SeS2 in C2 by PBE+D3(BJ) => volume per atom 23.8 Å³ per atom
TiZr2NbSi4 in Pmmm by DFT (PBE) => density of states within about 0.2 eV of the Fermi energy 0.533 states/eV per atom